Calculated properties

α-AlF3(01-12) at its fivefold site, reaction Al(acnac)2* + F* + Hacnac(g) → Al(acnac)3* + HF(g) (acnac = 4-iminopent-2-en-2-olate) at a top Al atom (originally bonded to 5 F), 1.92 nm² cell; HSE06-D3(BJ)//r2SCAN+rVV10 (remark: not checked against measurements; a state may be metastable); ligand uptake energy (negative = exothermic) 1.15 eV
reaction Rh(PF3)* → Rh* + PF3* on Al/Rh-terminated RhAl(110) precovered with 7.9 P per nm², 1.01 nm² cell; harmonic transition-state theory on r2SCAN+rVV10//rev-vdW-DF2 (remark: the same calculation in rev-vdW-DF2 missed its lab check on clean surfaces' barriers; the surface itself rearranges; the layer rearranges into a lower form than its reference; the layer has a lower arrangement that the search missed; counts from the reactant's rearranged layer; the top may be too high, as its layer is in a higher form than the reactant's; the search may have missed a lower arrangement of the layer; the barrier may be too low, as DFT didn't follow the whole path); 200 °C forward rate constant, log10(k/s⁻¹) 2.2; 300 °C forward rate constant, log10(k/s⁻¹) 4.2; 400 °C forward rate constant, log10(k/s⁻¹) 5.6
amorphous indium zinc oxide with an atomic In:Zn ratio of 5:1, In atom (bonded to 6 O; 2.44 Å from the defect) at an O vacancy holding one H (charge +1; as H on metal; the missing O was bonded to 4 In; nearest metals In at 2.0 Å, In at 2.4 Å, In at 2.4 Å, In at 2.9 Å and In at 3.4 Å); r²SCAN (remark: such values missed their lab check, which had only other elements; a learned potential made the glass); quadrupole coupling constant C_Q of ¹¹⁵In 175 MHz; quadrupolar asymmetry parameter η_Q 0.37
oxygen vacancy in amorphous mixed In–Sb oxide, metal ratio In:Sb = 5:1, Fermi level at the conduction band minimum, against ½O2; HSE (remark: a learned potential made the glass; not checked against measurements; some of its traps are shallow in r2SCAN, and may ionise in a larger cell; at some sites another trap is over 1 eV lower); standard deviation of the site-dependent formation energy for the charge state q = 0 0.46 eV
Ti5Si3 (space group P63/mcm), interstitial V; r²SCAN (remark: not checked against measurements); solution energy of V relative to bulk V 2.54 eV
Si₀.₅Ge₀.₅(100)-(2×1):Cl (one Cl per dimer atom), etch step (*Ge)GeCl3 + HCl(g) → *GeH + GeCl4(g) (HCl breaking the last Ge-Ge back bond; once the site has reacted with 2 Cl2), at the Ge that starts bonded to Cl at 2.17, Cl at 2.17, Cl at 2.18 and Ge at 2.57 Å, whose 2.57 Å bond breaks, 1.22 nm² cell; r2SCAN+rVV10 (remark: not checked against measurements; includes the strain of a crowded layer; may include the relief of strain in an etched pit; one random arrangement of the alloy); relative energy of the separated products (separated reactants = 0) -1.53 eV; reaction energy from separated reactants to adsorbed products -1.84 eV; E_des of the gaseous product 0.31 eV
α-cristobalite SiO₂(101) with 4.9 ≡Si-OH per nm² (one OH per surface Si bearing it), etch step (*NH)2(*O)SiF + HF(g) + NH3(g) → (*NH)(*O)SiF2···*NH2 + NH3(g) (HF adding across the Si-N back bond, with NH3 as the proton's relay; NH in place of two of the site's O neighbours), 1.63 nm² cell; ωB97M-V//r2SCAN+rVV10 with a CCSD(T) cluster correction (remark: not checked against measurements; a proton is already shared or passed in the adsorbed state); E_ads of both molecules together before reaction (negative if bound) -1.22 eV
the reaction Co(CH2CHCH2)(CO)3* → Co(CH2CHCH2)(CO)2* + CO* on Co/Si-terminated CoSi(100) precovered with 20.5 Co per nm², 1.56 nm² cell; RPBE//rev-vdW-DF2 (remark: may include the slab's own magnetism; an adsorbed state may be short-lived; it may split as it lands; the barrier may be far too high, as the top wasn't joined to the reactant; no saddle, as the path falls straight to the products); peak energy of the proposed reaction pathway with respect to the adsorbed reactant 0.23 eV
ordered Hf₀.₅Zr₀.₅O₂ (space group Pc, no. 7), Pt substituting for Hf, polar orthorhombic phase, Hf and Zr in alternate (001) planes, charge +1, spin 1/2, about C1 symmetry, nucleus: Pt with 6 O at 1.92 to 2.06 Å, part of the defect, 1.92 Å from the atom with the most spin; r2SCAN on HSE06 geometries; integrated spin magnetization in the atom's Voronoi volume 0.323 electrons
gas-phase ligand exchange Ir(cod)Cp + AlCl3 → Ir(cod)Cl + AlCpCl2, cod: 1,5-cyclooctadiene; PW6B95-D3(BJ) on a saddle from the learned potential OrbMol-v2 (remark: not checked against measurements; DFT didn't confirm this saddle); E_el(TS) − E_el(separated reactants) for singlet step 1 of 2 1.5 kJ/mol
IrAl (space group Pm3̄m, no. 221), Sc substituting for Ir; r²SCAN (remark: not checked against measurements; the ideal crystal is unstable in this method; may not be converged with the cell's size); dissolution energy of Sc with elemental bulk Sc and Ir as reference states 1.89 eV
cubic SrTiO₃, Ba substituting for Ti; HSE (remark: the host's gap is unsure); ε(0/2-) − E_v 1.49 eV; E_c − ε(0/2-) 1.84 eV
InGaZnO₄ quenched into the amorphous state at 3 K ps⁻¹, Ga atom (bonded to 6 O; 3.31 Å from the defect) at interstitial H (charge -1; as a hydroxyl; nearest metals Ga at 2.4 Å, Zn at 2.4 Å, In at 2.5 Å, In at 2.8 Å and Ga at 3.3 Å); LAK on r2SCAN geometries (remark: such values missed their lab check; a learned potential made the glass; it may ionize in a larger cell; metals trap two of the electrons, and in HSE06 such forms are almost never as stable as charge +1; includes a lasting rearrangement of the glass); gallium-71 quadrupolar coupling C_Q 9.8 MHz
ZnSe (F-43m) with As on 6.25% of the Se sites (1.4×10²¹ cm⁻³), periodic array of neutral dopants, at the undoped r2SCAN lattice, no spin-orbit coupling; TASK on r2SCAN geometries (remark: not checked against measurements); change in VBM energy due to doping, with the host atom cores as reference 0.313 eV; band-unfolding weight of the VBM state 80 %; proportion of the VBM wavefunction residing on As 16 %; conduction-band shift ΔE_c relative to the undoped crystal, aligned at the host cores 0.141 eV; retained spectral weight at the conduction band minimum (CBM) 99 %; projection of the CBM state onto As 2.8 %
monoclinic ZrO₂, pair made of Si substituting for Zr and Ge substituting for Zr, charge -1, spin 1/2, about C1 symmetry, nucleus: O with 1 Ge at 1.85 Å and 2 Zr at 2.07 to 2.17 Å, 1.85 Å from the atom with the most spin; HSE (remark: this charge is never the stable one); p-orbital spin population in the atom's PAW sphere 0.070 electrons
PtAl₂ (space group Fm3̄m, no. 225), Mo substituting for Pt, rich limits set by the pure elements or spontaneous vacancies, ignoring other compounds; RPBE on r2SCAN geometries (remark: not checked against measurements); heat of solution of bulk molybdenum at the Pt-rich limit 4.25 eV; heat of solution of bulk molybdenum at the Al-rich limit 1.61 eV